Task: estimate the r2SCAN+rVV10 result for ZrO2, polar orthorhombic phase (Pca21) (clamped to the polar phase's (111) plane at 0% biaxial strain, in its own lowest orientation).
Answer: effective coordination number of Zr 6.8, mean bond length of Zr 2.147 Å, effective coordination number of O 3.4 and mean bond length of O 2.145 Å